Calculated properties

formula	symmetry	case	theory	remark	result
VCsN<sub>2</sub>	Fd-3m, cubic	-	MACE-MPA-0 (machine-learned potential)	-	G<sub>VRH</sub> 28.83 GPa; VRH Young's modulus 78.95 GPa; ν<sub>VRH</sub> 0.369; longitudinal sound speed in the polycrystalline material 5.410 km/s; transverse acoustic velocity v<sub>T</sub> in polycrystalline form 2.463 km/s; Debye temperature from elastic wave velocities 312.5 K
Zn<sub>5</sub>Hg<sub>2</sub>S<sub>6</sub>Te	R3m, rhombohedral	substitutional Br on the S site (Br<sub>S</sub>) (site 2 of 6), 1 in 18	r²SCAN+D3(BJ)-ATM	doubtful: it includes the strain energy of another functional's geometry	energy of substitution 0.45 eV
Ag2BiSbSe4	Imma	(110) surface, 8.6 Å film	hybrid DFT (HSE06)	-	surface energy 0.18 J/m^2
ordered PbHf<sub>0.5</sub>Zr<sub>0.5</sub>O<sub>3</sub>	R-3, rhombohedral	-	hybrid DFT (HSE06)	-	volume 13.9 Å³ per atom
BaCu2Se2	Pnma	(001) surface, 5.3 Å film	HSE12s	doubtful: it includes the strain energy of another functional's geometry	surface energy 0.66 J/m^2
AuCaSr<sub>2</sub>	Pnma, orthorhombic	(010) surface, 20.6 Å film	DFT-PBEsol	-	surface energy 0.47 J/m^2
NbSiSe	P4/nmm, tetragonal	-	rVV10	-	E<sub>f</sub> -0.59 eV/atom
Co2ZnSi	Fm-3m	(110) surface, 5.9 Å film	DFT-PBEsol	-	electron work function 5.00 eV
Sb<sub>6</sub>S<sub>4</sub>Se<sub>2</sub>Te<sub>3</sub>	Cm, monoclinic	atomically thin sheet, 1 layer	HSE12s	doubtful	ionization potential (IP) 5.30 eV
CuRh<sub>3</sub>Mg<sub>4</sub>	I4/mmm, tetragonal	(100) surface, 8.7 Å film	DFT (r2SCAN)	-	calculated electronic band gap 0.00 eV
AlCo<sub>2</sub>Mo	P4/mmm, tetragonal	neutral vacancy on the Mo sublattice (V<sub>Mo</sub>), 32-atom cell, from the pure elements	DFT-PBEsol	-	ΔE<sub>f</sub> 3.36 eV
CuPd<sub>3</sub>Fe	Cmcm, orthorhombic	(010) surface, 8.9 Å film	r²SCAN+rVV10	-	total magnetic moment per atom 0.89 Bohr magnetons per atom
ordered Ga<sub>0.5</sub>Al<sub>0.5</sub>P	C2/m, monoclinic	(100) surface, 6.4 Å film	DFT-PBEsol	-	surface energy 0.85 J/m^2
W<sub>3</sub>SeO<sub>12</sub>	C2, monoclinic	-	MACE-MPA-0 (machine-learned potential)	-	bulk modulus B<sub>0</sub> 121 GPa
GaNiCoHf	F-43m, cubic	(110) surface, 4.2 Å film	PET-OMat-S (machine-learned potential)	-	surface energy 1.51 J/m^2
BaCa4Zn	P4/mmm	-	OFR2	-	density of states within about 0.2 eV of the Fermi energy 1.286 states/eV per atom